Calculated properties

manganese(II) carbodiimide (MnCN2) (P63/mmc, no. 194), in the unit cell of CoCN2 by PET-OMat-S (machine-learned potential) -> elastic stiffness coefficient c11 106.2 GPa, elastic stiffness coefficient c12 -62.52 GPa, elastic stiffness coefficient c13 60.42 GPa, elastic stiffness coefficient c33 308.6 GPa, elastic stiffness coefficient c44 -7.51 GPa
AgGa2NiZn4 (P4/mmm, no. 123) by SevenNet-l3i5 (machine-learned potential) (remark: doubtful: the cell is unstable against strain in DFT) -> elastic stiffness coefficient c11 90.36 GPa, elastic stiffness coefficient c12 83.50 GPa, elastic stiffness coefficient c13 85.20 GPa, elastic stiffness coefficient c33 167.8 GPa, elastic stiffness coefficient c44 20.53 GPa
WNb6 (I4/mmm) by PET-OMat-S (machine-learned potential) -> elastic stiffness coefficient c11 248.7 GPa, elastic stiffness coefficient c12 155.0 GPa, elastic stiffness coefficient c13 150.4 GPa, elastic stiffness coefficient c33 242.9 GPa, elastic stiffness coefficient c44 -2.48 GPa
BPt6Y2 (Fm-3m, no. 225) by r²SCAN (remark: doubtful: the cell is unstable against strain in DFT) -> elastic stiffness coefficient c11 213.1 GPa, elastic stiffness coefficient c12 178.6 GPa, elastic stiffness coefficient c44 -73.39 GPa